First-principles data

A full inhibitor layer of bis(dimethylamino)dimethylsilane (bound by SiMe2(NMe2)2 + H* → SiC4H12N* + C2H7N) on amorphous SiO2 with 4.1 OH per nm² (1.45 nm² cell, 2.1 molecules per nm²) was studied in HSE06-D3(BJ)//r2SCAN+rVV10 (remark: r2SCAN+rVV10 missed its lab check on layers' densities and losses; one patch of a glass that a learned potential made; the slab has a lower form), where its mean energy of reaction per molecule equals -1.17 eV and its ΔE for re-adding the most weakly bound molecule to the layer equals -1.26 eV.

Within PBEsol, the band of the symmetric Si-H stretch of SiH3 bonded to Ge (one mode per cell) at the reacting site after the step SiH3Cl(g) → SiH3* + Cl* (at the two atoms of one dimer (bare Ge and bare Ge)) on Si(001)-(2×1) slab with the remaining surface sites passivated by hydrogen (lateral cell size 2.4 nm²) (remark: not checked against measurements; the product may have lower forms) is found to have an IR band intensity per simulation cell (electric field along the surface normal) of 14 km/mol.

Within LAK + defect scattering theory, interstitial P in Nb in Im-3m is found to have a specific residual resistivity (dilute limit) of 9.73 μΩ cm per at.%.

An In atom (neighbours O at 2.07, 2.07, 2.11 and 2.20 Å; nearest metal Ga at 3.21 Å; 2.62 Å from the defect) at an O vacancy (charge +2; the missing O was bonded to 3 In; nearest metals In at 2.4 Å, In at 2.6 Å, In at 2.9 Å, Zn at 3.1 Å and In at 4.0 Å) in amorphous InGaZnO4 of low density (4.75 g/cm³) was studied in LAK ΔSCF on r2SCAN geometries (remark: not checked against measurements; a learned potential made the glass; without the cell's charged background, about 0.2 eV higher per unit of positive charge), where its EB(In 3d) − ⟨EB(In 3d, defect-free film)⟩ equals 0.73 eV.

the surface reaction Ta(CH3)3Cl2(ads) + Al(CH3)2(ads) → Ta(CH3)3Cl(ads) + Al(CH3)2Cl(ads) on Al-terminated Al3Ta(110) was studied in optB88-vdW//rev-vdW-DF2 (remark: the same calculation in rev-vdW-DF2 missed its lab check; an adsorbed state has a lower form, perhaps behind a barrier; only an estimate, as no saddle converged), where its ETS − EIS, with the reactants adsorbed separately as the initial state equals 0.40 eV.

Within r2SCAN, the O atom (of those within 4 Å) whose 1s level changes most at an O vacancy holding one H (charge +1) in In-Ga-O in the amorphous phase (In:Ga at. ratio 1:1) (remark: such values missed their lab check; a learned potential made the glass; some sites include a lasting rearrangement of the glass) is found to have a mean magnitude of the ¹⁷O quadrupolar coupling constant C_Q over 12 sites of 3.91 MHz, a minimum magnitude of the ¹⁷O quadrupolar coupling constant C_Q over 12 sites of 1.57 MHz, a max abs(C_Q) of ¹⁷O over 12 sites of 6.05 MHz and a spread (1 s.d.) in the absolute value of the nuclear quadrupole coupling constant C_Q of ¹⁷O among 12 sites of 1.58 MHz.

CH3C(CH3)OH on Ni(111) was studied in RPBE//rev-vdW-DF2 (remark: the same calculation in rev-vdW-DF2 missed its lab check), where its E_f [CH4(g)/H2O(g)/H2(g) reference] equals 3.65 eV.

Within PBE0-D3(BJ)//ωB97X-D3(BJ), gas-phase negative ion formation via e⁻ + WO2F → WO2⁻ + F (remark: not checked against measurements) is found to have a thermochemical threshold at 0 K of 4.10 eV.

the gas-phase reaction C6H5NH2 + SiH(OSiH3)3 → H2 + Si(OSiH3)3(NHC6H5) (second reactant: a molecular model of a hydride; surface modeled: silica) was studied in PBE0-D3(BJ)//ωB97X-D3(BJ) (remark: not checked against measurements), where its ΔH of reaction at 298 K equals -68.7 kJ mol⁻¹.

fluorine substituting for oxygen in amorphous indium gallium zinc oxide (In:Ga:Zn = 2:1:2) (O site with Ga–O = 1.90 Å and In–O = 2.04, 2.11 Å before defect formation, EF = E_CBM, chemical potentials from ½F2 and ½O2) was studied in r2SCAN (remark: a learned potential made the glass; not checked against measurements; one site in one model; in a larger cell the conduction band may take its electrons), where its energy required to form the defect in charge state -1 equals 0.51 eV.

a single Cu adatom on monolayer 1T-SnS2 was studied in transition-state theory on r2SCAN+rVV10 (remark: this method missed its lab check on barriers; may depend on the cell and k-mesh), where its per-path rate constant for hopping in the lowest-barrier direction at 25 °C equals 54 s⁻¹, its per-path rate constant for hopping in the lowest-barrier direction at 100 °C equals 9300 s⁻¹, its per-path rate constant for hopping in the lowest-barrier direction at 250 °C equals 3.3e+06 s⁻¹ and its per-path rate constant for hopping in the lowest-barrier direction at 400 °C equals 8.6e+07 s⁻¹.

an unsupported (001) nanosheet comprising 6 cationic layers of orthorhombic Pca21-Hf0.5Zr0.5O2 (after uptake of 1 HCl on each of the two surfaces of a 26 Å² cell, polar axis [001], Hf and Zr occupying alternate planes, face polarity assigned from the original cut) was studied in HSE06 on r2SCAN+rVV10 geometries (remark: not checked against measurements; the film left that phase as it relaxed, and what it became depends on the search; rough, as the bare film leaves this phase), where its adsorption energy per HCl relative to the bare film (negative if favorable) equals -1.363 eV.

Within ωB97M-V//ωB97X-D3(BJ), gaseous SbBr (name: antimony monobromide) (remark: not checked against measurements) is found to have a vertical ionization potential of 8.29 eV, an adiabatic ionization potential of 8.22 eV, a vertical EA of 1.48 eV, an adiabatic electron affinity Eea of 1.62 eV and a first VDE of the corresponding monoanion of 1.68 eV.

the gas-phase ion-pair formation e⁻ + InMe → In⁺ + CH3⁻ + e⁻ was studied in r2SCAN-D4//ωB97X-D3(BJ) (remark: not checked against measurements), where its thermochemical threshold at 0 K equals 8.06 eV.

Within HSE06, N on O's site in rutile SnO2 in P42/mnm (charge +3, spin 1, about C1 symmetry, nucleus: Sn with 4 O at 1.92 to 2.07 Å and 1 N at 2.22 Å, 2.22 Å from the atom with the most spin) (remark: this charge is never the stable one; the isotropic part lacks core polarization) is found to have a ¹¹⁹Sn isotropic hyperfine parameter of -68.3 MHz and an anisotropic ¹¹⁹Sn hyperfine coupling constant b (A∥ = a + 2b) of -21.2 MHz.

RuO4 adsorbed on a full inhibitor layer of butylphosphonic acid (bound by BuPO3H2 → PC4H10O3* + ½ H2; 5.6 per nm²), less one molecule per cell, on bare TiN(100) surface (lateral cell area: 1.78 nm²) was studied in r2SCAN+rVV10 (remark: not checked against measurements; its electronic state is in doubt; the adsorbed precursor is ionized, so this holds only at about one per cell), where its E_ads of the molecule (negative = bound) equals -1.53 eV.